Calculated properties

dry ice (CO₂) by DFT-HSE06 (remark: doubtful: it includes the strain energy of another functional's geometry) -> energy relative to the P42/mnm structure -7.16 meV/atom
CSe₂ in P4₂/mnm, initialized in the P41212 phase by DFT (LDA) (remark: doubtful: it includes the strain energy of another functional's geometry) -> energy relative to the P42/mnm structure -3.67 meV/atom